DFT results

According to RPBE, an AlPt6Sn(112) slab (No. 123) has an adsorption energy of whole H2O in RPBE of -0.25 eV.
At the RPBE level, a MnP-type iridium monosilicide(011) slab shows an adsorption energy of whole H2O in RPBE of -0.34 eV.
At the RPBE level, a PtSiTi(210) slab (No. 62) shows an adsorption energy of whole H2O in RPBE of -0.69 eV.
At the RPBE level, an Ag6InLi12(0001) slab (No. 148) shows an adsorption energy of whole H2O in RPBE of -0.53 eV.
At the RPBE level, the (110) surface of zinc-blende GaN (F-43m) shows an adsorption energy of whole H2O in RPBE of -0.96 eV.
At the RPBE level, the (111) surface of TiTaSi (Fmmm) shows an adsorption energy of whole H2O in RPBE of -0.75 eV.
According to RPBE, the (101) surface of GdCo4Sn6 (I-42m) has an adsorption energy of whole H2O in RPBE of -0.73 eV.
At the RPBE level, the (111) surface of L12 LaSn3 (Pm-3m) shows an adsorption energy of whole H2O in RPBE of -0.42 eV.
According to RPBE, a lithium tantalate(010) slab (No. 62) has an adsorption energy of whole H2O in RPBE of -0.70 eV.
According to RPBE, an Au3BaSi(112) slab (No. 107) has an adsorption energy of whole H2O in RPBE of -0.51 eV.
At the RPBE level, an AsTe3Y3(001) slab (No. 11) shows an adsorption energy of whole H2O in RPBE of -0.61 eV.
According to RPBE, the (105) surface of ThSi2-type YSi2 (I41/amd) has an adsorption energy of whole H2O in RPBE of -0.56 eV.
At the RPBE level, the (112) surface of In4AsSe3 (I4/mmm) shows an adsorption energy of whole H2O in RPBE of -0.16 eV.
According to RPBE, the (111) surface of ZrZn2Sn (P4/mmm) has an adsorption energy of whole H2O in RPBE of -0.45 eV.
According to RPBE, a fcc lithium(100) slab has an adsorption energy of whole H2O in RPBE of -0.49 eV.
According to RPBE, a Pt2YZn9(110) slab (No. 141) has an adsorption energy of whole H2O in RPBE of -0.68 eV.
According to RPBE, an As2Sc7Te2(010) slab (No. 44) has an adsorption energy of whole H2O in RPBE of -0.85 eV.
According to RPBE, a HfNbSn(001) slab (No. 139) has an adsorption energy of whole H2O in RPBE of -0.51 eV.
At the RPBE level, a HfMnSi(101) slab (No. 62) shows an adsorption energy of whole H2O in RPBE of -0.72 eV.
According to RPBE, a CuAu-type NiPt(101) slab has an adsorption energy of whole H2O in RPBE of -0.11 eV.
At the RPBE level, an Ag2NdZn3(0001) slab (No. 191) shows an adsorption energy of whole H2O in RPBE of -0.41 eV.
According to RPBE, the (001) surface of ScZr4N5 (I4/m) has an adsorption energy of whole H2O in RPBE of -0.30 eV.
According to RPBE, the (112) surface of Fe6CoGe (P4/mmm) has an adsorption energy of whole H2O in RPBE of -0.14 eV.
According to RPBE, a Ni5Pd7(001) slab (No. 12) has an adsorption energy of whole H2O in RPBE of -0.10 eV.